Computed values

Task: estimate the DD-RSH-CAM result for an Er_Al center in ordered Ga0.875Al0.125As (space group #216) (ordered phase of the alloy).
Answer: only stable charge 0.00 e

Task: estimate the r²SCAN+rVV10 result for the band of the rock of CH3 bonded to N (mixed with the antisymmetric N-C stretch of CH3 bonded to N; the lower in wavenumber of 2 such; 12 modes per cell) at the reacting site after the step Hf(NMe2)4 → Hf(NMe2)3* + NMe2* on AlN(10-10) (bare) (cell area 0.9 nm²) (remark: the product may have lower forms).
Answer: harmonic wavenumber of the band's lowest mode 1078 cm-1 and harmonic wavenumber of the band's highest mode 1171 cm-1

Q: What does HSE06 give for La_Zr–F_O in monoclinic ZrO2 (space group #14) (charge +1, spin 1/2, on the O site with 3 Zr at a mean 2.09 Å, about C1 symmetry, nucleus: O with 1 O at 2.10 Å and 4 Zr at 2.22 to 2.47 Å, 2.1 Å from the atom with the most spin) (remark: a lower, rearranged state exists)?
A: The principal ¹⁷O hyperfine value (smallest in size) is 1.72 MHz, the principal ¹⁷O hyperfine value (middle in size) is 2.63 MHz, the principal ¹⁷O hyperfine value (largest in size) is -221 MHz and the core-polarization part of the isotropic ¹⁷O hyperfine coupling is 64.0 MHz.

Q: What does LC-ωPBE-D3(BJ)/SMD//B3LYP-D4 give for the aqueous oxidation of the Si-H bond of SiH2(CH3)-H (a cluster model of hydrogen-rich SiC or SiCO) by HO2⁻ (explicit solvation by 3 extra waters, 1 molar etchant, oxidation in more than one elementary step) (remark: this method missed its lab check; the change with temperature is unreliable)?
A: The log10 of the Eyring rate per bond in s⁻¹ (80 °C, 1 mol/L of etchant) is -4.5.

Task: estimate the r²SCAN molecular dynamics result for the recoil ejection of Mo from the surface of Mo(110) + 0.5 ML O (3-fold hollow, 2×1) (Mo given 11.75 eV along the outward surface normal, 10 Mo-Mo and 2 Mo-O bonds to the rest of the surface, Δz = 1.12 Å below the highest atom, 1.12 nm² cell, 0 K, single run).
Answer: force pulling the Mo back (at 10.6 fs) 4.86 eV/Å, force pulling the Mo back (at 23.12 fs) 2.45 eV/Å, force pulling the Mo back (at 36.78 fs) 2.29 eV/Å, force pulling the Mo back (at 49.12 fs) 2.83 eV/Å, force pulling the Mo back (at 65.78 fs) 2.65 eV/Å and force pulling the Mo back (at 83.78 fs) 2.49 eV/Å

Task: estimate the r²SCAN+rVV10 result for a Cl atom (bonded to Si of the surface; one of 2 alike) of reacted WCl5 (split into Cl3W (on Si) and 2 × Cl (on Si)) on bare Si(100), with buckled dimers (p(2×2)) (coverage 0.85 per nm²) (remark: other products may be lower).
Answer: bond length Cl-Si (to the surface) 2.07 Å and height above the adsorbate-free surface's top heavy atom 1.7 Å

Task: estimate the r²SCAN result for Cu (fcc) sigma-7 (321)[-111] symmetric tilt grain boundary with In solute (Cu substitutional site, 2.1 Å off the boundary plane, 1 solute/0.96 nm²) (remark: this method missed its lab check).
Answer: segregation energy from a substitutional site in bulk Cu (negative if bound) -0.34 eV

Task: estimate the r²SCAN with HSE06 band edges result for Si on P's site in Ga3AlP4 (space group P-43m) (an ordered alloy, in the growth that favours it most, with chemical potentials relative to the elements of 0 eV for Si and -1.05 eV for P) (remark: the defect may not keep this charge in a larger cell; not checked against measurements).
Answer: formation energy with Fermi level at valence band top (charge +1) 1.91 eV

Q: What does HSE06 on r²SCAN geometries give for an O atom (bonded to 1 In and 2 Ga; 2.71 Å from the defect) at interstitial H (charge -1; as H on metal; nearest metals Ga at 1.7 Å, Ga at 1.9 Å, In at 3.3 Å, Ga at 3.4 Å and Ga at 3.4 Å) in amorphous In-Ga oxide (In:Ga = 1:2) (remark: such values missed their lab check; a learned potential made the glass; usually not the lowest form at this charge)?
A: The quadrupole coupling C_Q of ¹⁷O is 4.86 MHz.

Q: What does optB88-vdW//rev-vdW-DF2 give for the dissociation of adsorbed NH3 into NH2* and H* on Ir(111) bearing 1.9 hexafluoroacetylacetonate per nm² (1.61 nm² cell, hfac: hexafluoroacetylacetonate) (remark: the same calculation in rev-vdW-DF2 missed its lab check on clean surfaces' barriers; the clean surface's cell may differ in width)?
A: The energy of the transition state less that on the clean surface, both relative to the gas is 0.03 eV.

Q: What does r²SCAN+rVV10 give for the band of the Si-O stretch of OH bonded to Si (mixed with the Si-O stretch of O bonded to Hf and Si; one mode per cell) at the reacting site before the step O-H* + (O)2HfCl2* → (O)3HfCl* + HCl (earlier: HfCl4 binds at O-H and loses Cl as HCl, then the grafted group loses Cl as HCl to another O-H) on SiO2 (amorphous, surface OH: 4.1 nm⁻²) (cell area 1.5 nm²) (remark: not checked against measurements; one small patch, and a learned potential made the glass)?
A: The infrared intensity (per cell, field normal to the surface) is 0.1 km/mol.

Q: What does r²SCAN on r²SCAN+rVV10 geometries give for the reaction Si-CH3 + H2S → Si-SH + CH4 of one molecule with one Si-CH3 bond in a-SiC:H (42 at.% H, Si40C44H60) (lowest of all such bonds tested) (remark: barely checked against measurements; the glass is a bond-switching model; probably about 0.2 eV too low, to judge by coupled cluster on molecules)?
A: The transition-state energy (relative to the free gas and the empty glass) is 2.23 eV.

Q: What does r²SCAN+rVV10 give for the reaction Mn* + Cl* + CH3COOH(g) → Mn(CH3COO)* + HCl(g) at a top Mn atom (originally bonded to 5 Cl) on MnCl2(10-14) (1.58 nm² cell) (remark: not checked against measurements)?
A: The reaction energy of the ligand's uptake is 0.03 eV.

Q: What does HSE06 give for C substituting for O, with F added, near the a-SiO2/a-InGaZnO4 interface (z = 5.4 Å into amorphous InGaZnO4, with z = 0 at interface 1) (remark: one site in one model; one charge is only metastable; the glass itself may hold the carrier; includes a wider rearrangement of the stack; an unsure charge correction; this method missed its lab check)?
A: The transition level above valence band of amorphous InGaZnO4 (+5/+3) is 2.89 eV.

Task: estimate the r²SCAN+rVV10 result for the reaction Al(CH3)3(g) + H* → Al(CH3)2* + CH4(g) (exchange with a surface group; the molecule's C atom bonds to the surface group's H atom, and the rest of the molecule stays on the surface) at a surface In atom on H-covered InN(0001) (H on three top atoms in four, 1.30 nm² cell) (remark: a carrier lies partly on the slab's underside).
Answer: zero-point correction to the activation barrier (from the adsorbed state) -0.04 eV, zero-point correction to the transition-state energy (relative to the separated reactants) 0.02 eV and zero-point correction to the adsorption energy before reaction 0.06 eV

Task: estimate the (RPA+rSE)@PBEsol//r²SCAN+rVV10 result for the reaction 1/2 Cl2(g) → Cl(surface) on clean GaN(10-10) surface after uptake of 12.2 Cl atoms/nm² (0.99 nm² surface cell) (remark: not checked against measurements; a rebuilt layer, which a real surface needn't reach).
Answer: mean reaction energy (from zero up to this coverage) -1.37 eV